Formula	Space group	Functional	Remark	me* [m_0]
monoclinic ordered Mg0.25Zn0.75Se	#6	vdW-DF2	-	0.09
tetragonal BaWS4	#88	DFT-r2SCAN	-	1.08
monoclinic Zn3PI3	#6	TASK	-	0.24
monoclinic ZrTeSe4	#12	r2SCAN+D3(BJ)	-	0.16
tetragonal BeCdZn2S4	#121	GLLB-SC	-	0.23
orthorhombic CdHg2S3	#36	r2SCAN+D4	-	0.06
rhombohedral HgCd3ZnTe5	#160	DFT (LDA)	-	0.03
LuInC3N6	R3c	DFT-r2SCAN	-	0.88
orthorhombic CaMg2SeS2	#71	DFT-PBEsol	doubtful	0.50
monoclinic ScClI2	#12	rev-vdW-DF2	doubtful	1.48
Cd3SnSe4	I-42m	TASK	-	0.63
Ca2AlNbO6	I4/m	DFT-HSE06	-	1.22
triclinic Ba4BiSb3O10	#1	DFT-HSE06	-	1.01
monoclinic CaLaAgTe3	#11	rSCAN	-	0.42
rhombohedral Cd3Zn2Se2Te3	#160	DFT-PBEsol	-	0.06
orthorhombic HgP2	#33	r2SCAN+D4+SOC	-	0.59
trigonal HfZrTiS6	#156	vdW-DF-cx	doubtful	1.00
rhombohedral Ga4Al3P4As3	#160	DFT-HSE06	-	0.37
tetragonal KNa4CuO2Se	#123	r2SCAN+rVV10	-	0.70
MgIn2SeS3	P1	r2SCAN+D3(BJ)	-	0.25
monoclinic Sr2Ca2IBr7	#8	rVV10	-	0.34
rhombohedral ZnPb4S2Te3	#160	DFT (LDA)	-	0.86
tetragonal Mg4As2O	#139	TPSS	-	0.28
orthorhombic CsTlSiCl5Br	#44	DFT-PBEsol	-	0.54
Cu2AlGaSe2Te2	C2	HSEsol+SOC	-	0.14
tetragonal AuReO4	#82	DFT-r2SCAN	doubtful: it relaxed to a cell whose proportions differ from the given one's by over 8%	1.36
monoclinic Sc2InAlGaN5	#8	r2SCAN+D3(BJ)-ATM	-	0.59
ZnCd3SeTe3	Pmm2	MS-PBEl	-	0.08
orthorhombic SrCaSnO4	#26	DFT-r2SCAN	-	0.38
rhombohedral Tl2Ga2S3Se	#160	r2SCAN+D3(BJ)	-	0.11
cubic LiHfIrSi	#216	HLE17	-	0.47
monoclinic ordered Sn0.5Ge2.5N4	#6	HSEsol+SOC	-	0.25